DFT results

According to DD-PBE0 on HSE06 geometries, a pair made of a vanadium-on-silicon substitution and a sulfur-on-carbon substitution in 4H-carborundum (4H polytype, charge 0, spin 3/2, on the quasi-cubic site of C and the quasi-cubic site of Si, about Cs symmetry, nucleus: Si with 4 C at 1.81 to 1.91 Å, 3.2 Å from the atom with the most spin, mean of 2 alike) (remark: the isotropic part lacks core polarization) has an isotropic HFCC of ²⁹Si of -20.0 MHz and an anisotropic HF interaction constant b for ²⁹Si (defined by A∥ = a + 2b) of -0.51 MHz.